Calculated properties

| Formula | Case | Method | Remark | Calculated band gap (counting any defect levels) [eV] |
|---|---|---|---|---|
| Te-doped tetragonal ZrO2 (P42/nmc) with 12.5% of the cation sites substituted | stress-free, one quasi-random Zr28Te4O64 cell | DFT-PBEsol | not checked against measurements | 3.1 |
| In/Nb co-substituted Pca2₁ ZrO2 (In on 12.5% of cation sites, Nb on 12.5% of cation sites) | stress-free, one quasi-random Zr24In4Nb4O64 cell | DFT-r2SCAN | not checked against measurements | 3.5 |